formula	system	method	remark	result
4-atom In nucleus on a Ru(0001) substrate	lowest form found, unreacted with the surface	PBEsol	the same calculation in r2SCAN+rVV10 missed its lab check; a larger cell may hold a lower, longer shape	binding energy per atom relative to isolated adatoms (positive = bound) 0.11 eV; adatom detachment energy (one atom, final state an isolated adatom) 0.11 eV; mean adsorption energy per atom relative to free atoms (positive = exothermic) 3.62 eV; reaction energy for dissociation into adsorbed fragments of 2 and 2 atoms 0.32 eV
appearance of I⁺ from gaseous CrO₂I₂ under electron impact (co-products: CrO₂I + 2 e⁻)	-	B2GP-PLYP-D3(BJ)//ωB97X-D3(BJ)	not checked against measurements; the double hybrid and the other functionals disagree; includes a large, rough spin-orbit shift; spin-contaminated	thermodynamic energy threshold E_thr at 0 K 15.63 eV
InGaZnO₄ quenched into the amorphous state at 270 K ps⁻¹	Zn atom (bonded to 4 O at 1.90 to 2.04 Å), defect-free, quenched sample 5	r2SCAN with semicore states	such values missed their lab check; a learned potential made the glass	zinc-67 quadrupolar coupling C_Q 17.9 MHz
interstitially incorporated Ru in H-containing amorphous SiBCN (8% H)	charge +1, mean over cells	PBEsol on r2SCAN geometries	not checked against measurements; the glass is a bond-switching model; the guest binds to a flaw of the glass in some cells; charge or spin leaves the guest in some cells; an electronic state is unsure	Em for migration 10 Å away from the lowest-energy site 3.83 eV
H-terminated Si(111) (one H per surface Si atom)	etch step (*Si)Si(OH)3 + H2O(g) + NH3(g) → *SiH + NH3(g) + Si(OH)4(g) (H2O breaking the last Si-Si back bond, with NH3 as the proton's relay; once the site has reacted with 2 H2O), 1.15 nm² cell	RPBE//r2SCAN+rVV10	r2SCAN+rVV10 missed its lab check on barriers; a higher saddle may lie on the way	E(TS) − E(adsorbed reactants) 1.17 eV; saddle-point energy relative to the separated-reactant asymptote 0.67 eV
MgCl₂(101̄4) facet	reaction Mg(NH3)* + 2 Cl* → Mg vacancy + MgCl2(NH3)(g) at a top Mg atom (originally bonded to 5 Cl), 1.56 nm² cell	rev-vdW-DF2//r2SCAN+rVV10	not checked against measurements	desorption energy of the etching product 2.91 eV
S + Ca system (two neutral atoms in free space)	lowest electronic state found, spin-unrestricted	scalar-relativistic LDA	unlike r2SCAN's	2M_S at R = 0.7 Å 2; 2M_S at R = 1.1 Å 0.00; 2M_S at R = 1.3 Å 0.00
the reaction BOCH(CH2N(CH3)2)(CH3)* → dmap* + B* on Ni(111)	dmap: 1-dimethylamino-2-propoxide	optB88-vdW//rev-vdW-DF2	the same calculation in rev-vdW-DF2 missed its lab check	activation energy from the adsorbed reactant 2.36 eV